With PBE, we obtain for Ga2AlP2As in P3m1 (+2% uniaxial strain along [1-100], other dimensions held) an energy difference ΔE with respect to the unstrained lattice of 3.621 meV per atom and a uniaxial tensile stress (negative in compression) of 2.689 GPa.
Calculations on Nb₂WMo in No. 25 (biaxially strained by +2% in the (001) plane, cell otherwise fixed) with PBE (remark: doubtful) yield an energy difference ΔE with respect to the unstrained lattice of 18.83 meV per atom.